formula, symmetry, case, method, remark, average electron effective mass [mₑ]
orthorhombic Ga2AlB2N5, Imm2, -, DFT-PBEsol, doubtful, 0.46
chalcostibite copper antimony disulfide, -, pressurized to 3 GPa, DFT-r2SCAN, -, 0.85
SrSn3Ti4O12, Amm2, -1% uniaxial strain along [010], SG4, doubtful, 1.25
In2TaPO8, Cmmm, at 6 GPa, DFT-r2SCAN, -, 0.82